{"formula": "gas-phase reaction FeCpMe(CO)2 → FeCp(CO)2 + Me", "xc": "PBE0-D3(BJ)", "Fe-C distance to the leaving ligand in the reactant [Å]": 2.028, "total Wiberg-Mayer bond order to the leaving ligand": 0.66, "relaxed force constant of the bond that breaks [N/m]": 183, "Bader charge on the leaving ligand in the reactant [e]": -0.25, "electronic dissociation energy to unrelaxed fragments [kJ/mol]": 227}
{"formula": "the gas-phase reaction Fe(CO)4(thf) → Fe(CO)3(thf) + CO", "case": "thf: tetrahydrofuran", "xc": "PBE0-D3(BJ)", "Fe-C distance to the leaving ligand in the reactant [Å]": 1.793, "total Wiberg-Mayer bond order to the leaving ligand": 0.80, "relaxed force constant of the bond that breaks [N/m]": 268, "Bader charge on the leaving ligand in the reactant [e]": -0.24, "electronic dissociation energy to unrelaxed fragments [kJ/mol]": 212}